the gas-phase reaction Ta(NtBu)Et3 → Ta(NtBu)Et2 + Et was studied in r²SCAN-D4//PBE0-D3(BJ), where its bond strength as the dissociation enthalpy at T = 298 K equals 285.9 kJ/mol.
chlorine substituting for oxygen in amorphous InGaZnO4 with a low density of 4.75 g/cm³ (EF − E_CBM = 0, vs. ½Cl2 and ½O2) was studied in r²SCAN (remark: a learned potential made the glass; not checked against measurements; some of its traps are shallow in r2SCAN, and may ionise in a larger cell), where its σ of the defect formation energy E^f over all sampled sites for q = -1 equals 0.45 eV.
Within rev-vdW-DF2//r²SCAN+rVV10, the etch step (*Ge)2(*GeBr)GeBr → (*Ge)2GeBr2 + *Ge (Br moving from its neighbour; once the site has reacted with 1 Br2) on clean Ge(100) p(2×2) with asymmetric dimers (surface area of 1.28 nm² per cell) (remark: r2SCAN+rVV10 missed its lab check on barriers; other bonds change too; the product isn't quite the equation's; the saddle covers only part of the step; the saddle may be that of another motion) is found to have an activation energy of the reverse reaction of 0.43 eV.
An N atom (in C4H12NO3Si; bonded to 2 C and Si; accepting an H bond from O) of the adsorbed product of the step O-SiMe2(NMe2)* + O3 → O-SiMe(NMe2)(CH2-OOOH)* (earlier: SiMe2(NMe2)2 binds at O-H and loses NMe2 as HNMe2) on (101) face of alpha-cristobalite SiO2 carrying 4.9 hydroxyls per square nanometre as single silanols (surface coverage 0.61 nm⁻²) was studied in PBEsol ΔSCF on r²SCAN+rVV10 geometries (remark: its lab check passed, but had no case like this; the product may have lower forms), where its nitrogen 1s ionisation energy referred to the adsorbate-free surface's vacuum level after calibration against a single measured line equals 404.65 eV.
Within LC-ωPBE-D3(BJ)/SMD//B3LYP-D4 with no outer waters and a literature proton hydration energy, the aqueous equilibrium C6H13NO4 ⇌ C6H12NO4⁻ + H⁺ (ligand, in any protonation state: bicinate) (remark: the same calculation in ωB97M-V/SMD missed its lab check; the method's mean absolute error on like measurements is 3.8 log units) is found to have a −log Ka at 25 °C of 13.0.
AlCl2I adsorbed on the Al/Sc termination of Al3Sc(111) was studied in detailed balance with unit sticking on r²SCAN+rVV10//rev-vdW-DF2 (remark: the same calculation in rev-vdW-DF2 missed its lab check on binding energies; some starts fell apart, so it may be short-lived), where its log10 k_des (s⁻¹) at 200 °C equals -6.4, its log10 k_des (s⁻¹) at 300 °C equals -2.4 and its log10 k_des (s⁻¹) at 400 °C equals 0.3.
Within r²SCAN+rVV10, one CH4 molecule in porous organosilicate glass (SiCOH) with two methyl groups to three Si (modelled as Si27C18O45H54) (at one cell's bottleneck, centred 2.39 Å from the nearest atom of the undisturbed glass, closest contact H to O 2.29 Å, at the transition state) (remark: the glass is a bond-switching model; a lower path may be missing; the top is approximate, as no saddle converged) is found to have a rigid-host harmonic frequency ω of guest mode 7 (in descending order of frequency) of 1330 cm-1, a rigid-host harmonic frequency ω of guest mode 8 (in descending order of frequency) of 1320 cm-1, a rigid-host harmonic frequency ω of guest mode 9 (in descending order of frequency) of 1310 cm-1, a rigid-host harmonic frequency ω of guest mode 10 (in descending order of frequency) of 190 cm-1, a rigid-host harmonic frequency ω of guest mode 11 (in descending order of frequency) of 180 cm-1 and a rigid-host harmonic frequency ω of guest mode 12 (in descending order of frequency) of 110 cm-1.
Within B2GP-PLYP-D3(BJ)//ωB97X-D3(BJ), gaseous ScF (name: scandium monofluoride) (remark: not checked against measurements; not a one-electron transition, so may not be a spectrum's first strong band) is found to have a vertical ionisation energy (VIE) of 6.56 eV.
A Mn interstitial defect in c-Si (charge 0, spin 3/2, about C3v symmetry, nucleus: Mn with 10 Si at 2.42 to 2.79 Å, part of the defect and with the most spin) was studied in HSE06, where its spin density integrated over the atom's Voronoi cell equals 3.579 electrons, its PAW-sphere s spin population of the atom equals 0.021 electrons, its PAW-sphere p spin population of the atom equals 0.021 electrons and its Nd↑ − Nd↓ in the atom's PAW sphere equals 3.477 electrons.
the first transition state in the aqueous cleavage of the Si-O bond of SiF3-OB(OH)2 (a cluster model of borosilicate glass) by water (3 further explicit waters, in pure water, associative path; at this point: Si-O forms) was studied in ωB97M-V/SMD//B3LYP-D4, where its Si-O Wiberg bond order (bond to the leaving group) equals 0.75, its q_IAO(central Si) equals 2.11 e, its leaving O atom charge (IAO) equals -0.88 e and its WBI of the forming Si–O bond equals 0.15.
An O atom (bonded to C, and to 2 Mo of the surface) of intact adsorbed butanal on Mo(110) (clean surface) (surface coverage 0.89 nm⁻²) was studied in PBEsol ΔSCF on r²SCAN+rVV10 geometries (remark: not checked against measurements), where its core-level O 1s binding-energy shift (relative to O bonded to C in gaseous butanal, after adding the adsorbate-free surface's work function) equals -2.13 eV.
The etch step (*N)2(*NH)SiF + CHF3(g) → (*N)2SiF2···*NH(CHF2) (CHF3 adding across the Si-N back bond (to *NH)) on β-Si3N4(0001) with F and NH coverages of 6.0 and 6.0 nm⁻² (simulation cell of 1.50 nm²) was studied in transition-state theory on HSE06-D3(BJ)//r²SCAN+rVV10 (remark: r2SCAN+rVV10 missed its lab check on barriers), where its log₁₀ of the barrier-crossing rate (s⁻¹ per free site) from the gas phase at 25 °C and 1 Torr equals -64.7, its log₁₀ of the barrier-crossing rate (s⁻¹ per free site) from the gas phase at 250 °C and 1 Torr equals -36.9, its log₁₀ of the barrier-crossing rate (s⁻¹ per free site) from the gas phase at 600 °C and 1 Torr equals -21.9, its log10 of the rate constant in s⁻¹ for reaction from the adsorbed state at 25 °C equals -56.8 and its log10 of the rate constant in s⁻¹ for reaction from the adsorbed state at 250 °C equals -27.9.
Within r²SCAN+rVV10, an unsupported (111) nanosheet comprising 5 cationic layers of c-HfO2 (Fm-3m) (at -1.5% biaxial strain, bare, held to its symmetry) (remark: not checked against measurements; keeps its phase only while its symmetry is held) is found to have a surface formation energy (mean of both faces, relative to the equally strained crystal) of 1.20 J/m^2, a relative energy (unstrained monoclinic P21/c bulk taken as zero) of 537.2 meV per cation, a ΔE above the lowest-energy configuration found for the same film of 20 meV per cation and an absolute value of the vacuum-level discontinuity across the film of 0.00 eV.
the gas-phase ion-pair formation e⁻ + PO(OMe) → PO⁻ + OCH3⁺ (rearranged) + e⁻ was studied in PBE0-D3(BJ)//ωB97X-D3(BJ) (remark: not checked against measurements), where its thermochemical reaction threshold ΔE(0 K) equals 10.27 eV.
Within r²SCAN-D4//ωB97X-D3(BJ), gaseous Si(OtBu)⁻ (triplet, anion of: (tert-butoxo)silicon) (remark: the singlet is spin-contaminated, so the true gap is probably about twice this) is found to have a S–T gap E_singlet − E_triplet (without ZPVE) of 0.15 eV.
gaseous W(OMe)⁺ (quintet, cation of: methoxotungsten) was studied in ωB97M-V//ωB97X-D3(BJ), where its electronic energy difference (triplet minus quintet) equals 0.27 eV.
Within transition-state theory on r²SCAN+rVV10, the etch step *RuO2F + *F → RuO2F2(g) (the Ru is an adatom, and takes F from the terrace) on (0001) surface of ruthenium carrying 4.0 F per nm² on the terrace (surface area of 1.01 nm² per cell) (remark: not checked against measurements; a higher saddle may lie on the way; a structure isn't fully relaxed; the path was followed in a higher electronic state; the products lie above the transition state) is found to have a log10 k for crossing the barrier at 25 °C (k in s⁻¹) of 0.3, a log10 k for crossing the barrier at 250 °C (k in s⁻¹) of 6.1 and a log10 k for crossing the barrier at 600 °C (k in s⁻¹) of 9.1.
Within scalar-relativistic r²SCAN, an isolated pair of neutral Mg and Ni atoms (lowest electronic state found) is found to have a highest occupied molecular orbital energy at a separation of 0.45 Å of -4.51 eV, a highest occupied molecular orbital energy at a separation of 0.5 Å of -4.15 eV, a highest occupied molecular orbital energy at a separation of 0.6 Å of -4.05 eV, a highest occupied molecular orbital energy at a separation of 0.7 Å of -4.10 eV, a highest occupied molecular orbital energy at a separation of 0.8 Å of -3.68 eV and a highest occupied molecular orbital energy at a separation of 0.9 Å of -3.36 eV.
Within r²SCAN+rVV10, monoclinic (P21/c) HfO2 with Ba on 3.12% of the cation sites and compensating vacancies on 1.56% of the O sites (clamped to the polar phase's (001) plane at +1% biaxial strain, in its own lowest orientation, one quasi-random Hf31BaO63 cell) is found to have a ρ of 9.996 g/cm³ and an effective polar phonon frequency of 328 cm-1.
Ru/Si-terminated CsCl-structured RuSi(110) with adsorbed cyclo[C(CH2CH3)CH2CH2CH2CH] was studied in detailed balance with unit sticking on optB88-vdW//rev-vdW-DF2 (remark: the same calculation in rev-vdW-DF2 missed its lab check on binding energies), where its log10 k_des (s⁻¹) at 200 °C equals 8.9, its log10 k_des (s⁻¹) at 300 °C equals 10.4 and its log10 k_des (s⁻¹) at 400 °C equals 11.5.
Within HSE06, defect complex of an oxygen vacancy and an added chlorine atom near the a-SiO2/a-InGaZnO4 heterointerface (6.4 angstroms inside the InGaZnO4 (amorphous) from interface 1) (remark: one site in one model) is found to have an integrated spin density in charge state +1 of 0.00 Bohr magnetons, a length of the shortest bond formed by the Cl atom, with Ga, charge state +1 of 2.351 angstrom and a net atomic charge on the Cl atom from IAO population analysis, charge state +1 of -0.21 e.
Within PBEsol ΔSCF on r²SCAN geometries, a substitutional Al impurity at the Ge site in α-quartz GeO2 [P3_121] (charge -1, atom: Ge with 4 O at 1.71 to 1.77 Å, 3.1 Å from the defect) (remark: such values missed their lab check) is found to have a change in germanium 2p binding energy from its perfect-crystal value of -0.90 eV.
Within r²SCAN, iridium on the tungsten sublattice at the γus configuration for (110) slip by 1/2[1-11] in W [Im-3m] (remark: not checked against measurements) is found to have an E_seg at the site nearest the fault plane, negative for binding of -1.091 eV and a change in fault energy per 1% of sites, estimated for a dilute random solid solution of -67.6 mJ/m².
the Co + Ir system (two neutral atoms in free space) (lowest state found, E(AB) − E(A) − E(B)) was studied in scalar-relativistic PBE0 (remark: not checked against measurements), where its interatomic potential energy U(r) at r = 0.8 Å equals 408.1 eV and its interatomic potential energy U(r) at r = 0.9 Å equals 236.4 eV.
Within PBE0-D3(BJ)//ωB97X-D3(BJ), the gas-phase dissociative ionization e⁻ + Fe(dmbd) → Fe⁺ + dmbd + 2 e⁻ (dmbd: 2,3-dimethylbutadiene) (remark: not checked against measurements; a ground state's spin is unsure) is found to have a thermochemical reaction threshold ΔE(0 K) of 8.76 eV.
the sublimation Ti2(OiPr)6Cl2(s) → Ti2(OiPr)6Cl2(g) (molecular crystal structure, sp. gr. P43212, primitive cell containing 4 f.u.) was studied in PBE0-D4//rev-vdW-DF2 (remark: the same calculation in rev-vdW-DF2 missed its lab check on differences between like compounds), where its vibrationless sublimation energy Δ_subE at 0 K equals 116.0 kJ/mol, its latent heat of sublimation at 298 K equals 113.0 kJ/mol and its ΔE_disp (D4 part of the static sublimation energy) equals 121.8 kJ/mol.
Within scalar-relativistic r²SCAN, the S + Ca system (two neutral atoms in free space) (lowest state found, E(AB) − E(A) − E(B)) (remark: not checked against measurements) is found to have an interatomic potential energy U(r) at r = 1 Å of 80.07 eV, an interatomic potential energy U(r) at r = 1.1 Å of 51.28 eV, an interatomic potential energy U(r) at r = 1.2 Å of 33.46 eV, an interatomic potential energy U(r) at r = 1.3 Å of 22.39 eV, an interatomic potential energy U(r) at r = 1.4 Å of 14.68 eV and an interatomic potential energy U(r) at r = 1.5 Å of 9.217 eV.
Within HISS, an interstitial O atom near the interface of a Si4O5N2 layer on Si(001) (0.9 Å into the Si from interface 2, bonded to 2 Si at charge 0) (remark: one site in one model; shallow levels aren't counted) is found to have a thermodynamically stable charge state across the entire band gap of Si of 0.00 e.
Al on the Zr site in AlZr3 [Pm-3m] was studied in r²SCAN, where its relaxation volume in a 108-site supercell equals -6.2 Å^3 and its net atomic charge of antisite Al from Bader analysis equals -0.65 e.
Within PBE0-D3(BJ)//ωB97X-D3(BJ), the gas-phase dissociative electron attachment e⁻ + HfCl4(NCMe) → HfCl3(NCMe)⁻ + Cl (NCMe: acetonitrile) (remark: not checked against measurements) is found to have a thermochemical reaction threshold ΔE(0 K) of 2.95 eV.
Se on O's site in α-Al2O3 [R-3c] (net spin 1 μB at charge +1 and 0 μB at charge 0) was studied in r²SCAN (remark: one charge is never the lowest (negative U); such values missed their lab check), where its reorganization energy in charge state +1, from the optimized geometry of charge state 0 equals 1.06 eV, its electron–phonon coupling strength (Huang–Rhys factor) in charge state +1, from the geometry of charge state 0 equals 15, its ħΩ (charge +1, +1/0 configuration coordinate) equals 58 meV, its reorganization energy in charge state 0, from the optimized geometry of charge state +1 equals 1.16 eV, its electron–phonon coupling strength (Huang–Rhys factor) in charge state 0, from the geometry of charge state +1 equals 16 and its ħΩ (charge 0, +1/0 configuration coordinate) equals 63 meV.
Zn/Hf co-substituted wurtzite GaN with cation-site fractions of 25% Zn and 25% Hf (fully relaxed, single Ga24Zn12Hf12N48 SQS) was studied in PBEsol (remark: not checked against measurements), where its piezoelectrically stiffened longitudinal sound velocity along the c axis equals 5.63 km s⁻¹.